DFT results

Formula & Space group & Method & Density of states within about 0.4 eV of the Fermi energy [states/eV per atom] \\
\hline
LaCu$_2$Zn$_{10}$ & P-1, triclinic & HSE03 & 0.292 \\